Computed values

trigonal ordered Sn$_{0.25}$Si$_{0.25}$Ge$_{0.5}$ (P3m1, No. 156), neutral Si-on-Ge antisite defect (SiGe) (site 4 of 4), 32-atom supercell
functional: HSEsol
DOS within ~0.4 eV of E$_F$: 0.140 states/eV per atom

orthorhombic Cd$_2$HgS$_2$Se (Imm2, No. 44)
functional: Stillinger-Weber (force field)
G$_{Hill}$: 32.00 GPa
modulus of elasticity (Hill average): 81.35 GPa
isotropic Poisson ratio (VRH): 0.271
longitudinal sound speed in the polycrystalline material: 4.093 km s⁻¹
transverse sound velocity v$_t$ of the polycrystalline aggregate: 2.294 km s⁻¹
Debye temperature (elastic): 257.0 K

Rb2ReI6 (Fm-3m), (111) surface, 13.0 Å film
functional: DFT-r2SCAN
remark: not the ground state
largest local spin magnetic moment μ$_{spin}$: 2.333 Bohr magnetons

NaCu3Hg2Ge2S8 (C2)
functional: DFT-HSE06
mean interatomic distance between sodium and its 4 nearest neighbouring atoms: 2.597 angstrom
mean interatomic distance between copper and its 4 nearest neighbouring atoms: 2.344 angstrom

Ba2ZnO3 (C2/c), Sc substituting for Ba (site 2 of 2), 1 in 8
functional: DFT-HSE06
remark: doubtful: it includes the strain energy of another functional's geometry
substitution energy E$_{sub}$: 0.3 eV

monoclinic Y$_3$Cu$_4$Zn$_2$ (C2/m, No. 12)
functional: DFT-r2SCAN
formation energy: -0.3 eV atom⁻¹

cubic HfV$_2$O$_7$ (Pa$\bar{3}$, No. 205), Ge substitutional on O (Ge$_{\mathrm{O}}$) (next to 2 V), 1/28 substitution
functional: r²SCAN+D3(BJ)-ATM
substitution energy E$_{sub}$: 6.9 eV

trigonal SnPt$_3$S$_4$Se$_4$ (P$\bar{3}$m1, No. 164), neutral Pt-on-S antisite defect (PtS) (site 1 of 2), 36-atom supercell
functional: r²SCAN+D3(BJ)
average nearest-neighbor outward relaxation at the defect site: -0.062 angstrom
maximum atomic displacement in the host lattice: 0.220 angstrom

hexagonal IrB$_3$ (P6$_3$/mmc, No. 194), neutral B monovacancy (VB) (4-fold site), 32-atom supercell
functional: DFT-r2SCAN
DOS within ~0.4 eV of E$_F$: 0.414 states/eV per atom

trigonal Fe$_2$Co$_3$Ge(10$\bar{1}$0) slab (P$\bar{3}$m1, No. 164), 10.3 Å thin film
functional: HISS
remark: doubtful: it includes the strain energy of another functional's geometry
surface formation energy: 2.7 J/m2

triclinic Sr$_2$ZrTaO$_6$ (P$\bar{1}$, No. 2), neutral O monovacancy (VO) (site 1 of 3), 30-atom supercell
functional: DFT-r2SCAN
DOS within ~0.4 eV of E$_F$: 0.269 states/eV per atom

SnGeSSe (Pm), neutral S vacancy (site 4 of 4), 32-atom cell
functional: rev-vdW-DF2
calculated maximum bandgap in the neighbourhood of the Fermi energy: 0.236 eV
calculated HOMO-LUMO energy gap ΔE$_{HL}$: 0.236 eV

monoclinic Fe$_2$Pt$_2$PdNi(010) slab (Cm, No. 8), 7.6 Å thin film
functional: DFT-PBEsol
calculated band-gap energy: 0.0 eV

rhombohedral BaRh$_2$Zn (R$\bar{3}$m, No. 166), Ag substitutional on Rh (AgRh), 6.25% Ag doping
functional: r²SCAN+SOC
DOS within ~0.4 eV of E$_F$: 0.583 states/eV per atom

tetragonal Y$_2$HfN$_3$ (I4/mmm, No. 139)
functional: DFT-HSE06
calculated band-gap energy: 0.0 eV

rhombohedral MgZnPbMnO$_6$ (R3, No. 146)
functional: HLE16
remark: doubtful
directional harmonic mean hole mass ⟨1/m$_h$*⟩⁻¹: 4.130 m0